DFT-r2SCAN gives V4C3Si (P6_3/mmc, #194) an electronic density of states near the Fermi level (within about 0.4 eV) of 0.610 states/eV per atom. DFT-PBEsol gives Nb2VW9 (Immm, #71) (remark: doubtful: the average over energy may be far from the value at the Fermi level itself, and can even change the other way) an electronic density of states near the Fermi level (within about 0.4 eV) of 0.436 states/eV per atom. DFT (LDA) gives a Sn dopant on an Al site (site 2 of 5) in RuPt2Ni2Al5 (P4mm, #99) (4% Sn substitution) an electronic density of states near the Fermi level (within about 0.4 eV) of 0.373 states/eV per atom. DFT-r2SCAN gives a neutral vacant Al site in CoCu6Al (P4/mmm, #123) (32-atom supercell) an electronic density of states near the Fermi level (within about 0.4 eV) of 0.343 states/eV per atom, a total magnetization of the cell of 0.000 μB and a maximum atom-resolved spin moment of 1.894 μB. optB88-vdW gives ScZrIrAg (F-43m, #216) an electronic density of states near the Fermi level (within about 0.4 eV) of 0.777 states/eV per atom. r2SCAN+rVV10+SOC gives a neutral Zr-on-Ta antisite in HfZrTa2Ge2 (I4mm) (30-atom cell) an electronic density of states near the Fermi level (within about 0.4 eV) of 0.500 states/eV per atom. HSE06+D3(BJ) predicts that TaTi2SnSe8 (P3m1) has an electronic density of states near the Fermi level (within about 0.4 eV) of 0.222 states/eV per atom. HSE03 predicts that a neutral vacant Nb site (site 2 of 5) in Nb10Mo (C2/m, #12) (33-atom supercell) has an electronic density of states near the Fermi level (within about 0.4 eV) of 1.114 states/eV per atom.